## H–Si(100)(2×1) with one Si–H bond per dimer atom, band of the rock of CH3 bonded to Al (the 3rd highest in wavenumber of 3 such; one mode per cell) at the reacting site after the step Si-H* + AlMe3 → Si-AlMe2* + CH4, cell area 1.2 nm²
GGA-PBEsol results
remark: not checked against measurements; the product may have lower forms
absolute IR intensity A per cell (E-field perpendicular to the surface): 0.0 km/mol